Computed values

| crystal | system | functional | remark | ⁶⁹Ga isotropic hyperfine coupling [MHz] | Ga-69 dipolar hyperfine constant A_dip (A∥ = A_iso + 2A_dip) [MHz] |
|---|---|---|---|---|---|
| wurtzite GaN | Ti interstitial (Ti_i), charge +1, spin 3/2, about C3v symmetry, nucleus: Ga with 4 N at 1.94 to 1.95 Å, 5.63 Å from the atom with the most spin, mean of 3 alike | PBEsol on HSE06 geometries | the ground state is unsure; the isotropic part lacks core polarization | 11.2 | 0.12 |